DFT results

Formula & Space group & Case & Method & Remark & Isotropic ²⁹Si hyperfine coupling a [MHz] & Axial ²⁹Si hyperfine coupling b (A∥ = a + 2b) [MHz] \\
\hline
diamond cubic Si & Fd-3m & B on Si's site next to a vacancy of Si, charge -1, spin 1, about C3v symmetry, nucleus: Si with 3 Si at 2.36 to 2.37 Å, with the most spin, mean of 3 alike & HSE06 & the isotropic part lacks core polarization & -242 & -18.8 \\
4H-SiC & - & (V$_{\mathrm{C}}$–V$_{\mathrm{C}}$) defect complex, 4H polytype, charge +1, spin 1/2, on the hexagonal site of C and the quasi-cubic site of C, about Cs symmetry, nucleus: Si with 4 C at 1.88 to 1.90 Å, 3.05 Å from the atom with the most spin, mean of 2 alike & r2SCAN on HSE06 geometries & the isotropic part lacks core polarization & -21.3 & -2.53 \\
quartz (SiO$_2$) & No. 154 & (C$_{\mathrm{Si}}$–N$_{\mathrm{O}}$) defect complex, charge 0, spin 1/2, about C1 symmetry, nucleus: Si with 3 O at 1.61 to 1.62 Å and 1 N at 1.74 Å, 1.74 Å from the atom with the most spin & r2SCAN on HSE06 geometries & the isotropic part lacks core polarization & 42.1 & -0.99 \\
β-Si$_3$N$_4$ & - & N$_{\mathrm{Si}}$ defect, charge -2, spin 1/2, about C1 symmetry, nucleus: Si with 4 N at 1.73 to 1.78 Å, 2.76 Å from the atom with the most spin & PBEsol on HSE06 geometries & the isotropic part lacks core polarization & -20.5 & -2.34 \\